HSE06 gives a neutral Hf vacancy (site 7 of 7) in Hf7TaC6N2 in Cm (48-atom cell, from the pure elements) (remark: doubtful: it includes the strain energy of another functional's geometry) a defect formation energy of 7.63 eV.
r2SCAN gives neutral antisite Si on the Te sublattice (Si_Te) (site 2 of 2) in Sc8SiAs3Te4 in No. 166 (32-atom supercell, referenced to the pure elements) a defect formation energy of 1.63 eV.
r2SCAN predicts that a neutral Pd vacancy (site 1 of 3) in Pd5Al6 in C2/m (33-atom cell, Al-rich) has a defect formation energy of 0.50 eV.
MACE-MPA-0 (machine-learned potential) predicts that neutral antisite Zr on the Co sublattice (Zr_Co) in MgZrCo4 in No. 216 (24-atom supercell, referenced to the pure elements) has a defect formation energy of 1.35 eV.